Simulation summary

crystal  space group  case  theory  remark  result
CuRhYLa  -  (110) surface slab, thickness ~10 Å, Sc replacing the outermost La atoms  PBEsol  -  nearest-neighbor distance averaged over all atoms 2.662 Å; z_max − z_min of the atomic positions 7.533 Å; nearest-neighbour separation between a substitutional atom and the host film 2.542 Å
Zr2HfCu6As6  P-31m  -  SG4  doubtful: it includes the strain energy of another functional's geometry  heat of formation -0.5 eV/atom
InCuAg4  P3m1  -  r2SCAN+D4  -  electronic density of states near the Fermi level (within about 0.2 eV) 0.227 states/eV per atom
Ca4IrO6  R-3c  C substituting for O, 1 in 24  HSE06  -  calculated widest gap in the density of states around EF 1.839 eV; calculated HOMO-LUMO gap 0.457 eV; net magnetic moment of the simulation cell (spin only) 2 Bohr magnetons; largest on-site spin moment 0.564 Bohr magnetons